DFT results

crystal & symmetry & theory & formation energy [eV per atom] \\
\hline
YZrIn & I4mm & r2SCAN meta-GGA & -0.3 \\